Computed values

Within DFT-LDA, Zr8Ga3Co in P422 is found to have a calculated bandgap energy of 0.00 eV. Within DFT (PBEsol), Li4SeO5 in C2/c, No. 15 is found to have a calculated bandgap energy of 2.61 eV. A (001)-oriented surface of Ca2NH in Fd-3m, No. 227 (12.5 Å thick film) was studied in HSE06 hybrid DFT, where its calculated bandgap energy equals 2.31 eV. ordered Zn0.5Cd0.5Se2 in P21/c, No. 14 was studied in HSE06@PBE, where its calculated bandgap energy equals 1.49 eV. Within HSE06 hybrid DFT, a (110)-oriented surface of Ru-Pt compound Ru3Pt5 in P4/mmm, No. 123 (5.8 Å thick film) is found to have a calculated bandgap energy of 0.00 eV. Pd10Au2SbAs in I4/mmm was studied in rMS-RPBEl, where its calculated bandgap energy equals 0.00 eV. CoPd3Se6 (cobalt palladium selenide) in R-3, No. 148 was studied in HSE06 hybrid DFT, where its calculated bandgap energy equals 0.00 eV. Within DFT (PBEsol), a thin film exposing the (100) face of Fe-Ni compound Fe7Ni3 (film thickness ~13 Å, {110}-oriented with respect to the parent cubic axes, Ru in place of the outermost Fe) is found to have a calculated bandgap energy of 0.00 eV. Ca2Zn3Ge (calcium zinc germanide) in Pmc21, No. 26 was studied in HSE06 hybrid DFT, where its calculated bandgap energy equals 0.00 eV. A (010)-oriented surface of Ga3InN2As2 in Cm, No. 8 (9.0 Å thick film) was studied in HSE06 hybrid DFT, where its calculated bandgap energy equals 0.40 eV. Within SCAN+rVV10, a (100)-oriented surface of Y-Ag compound YAg8 in I4/mmm, No. 139 (8.8 Å thick film) is found to have a calculated bandgap energy of 0.00 eV. A (010)-oriented surface of Nb-W-Mo compound NbW2Mo in Immm, No. 71 (6.7 Å thick film) was studied in HSE06 hybrid DFT, where its calculated bandgap energy equals 0.00 eV.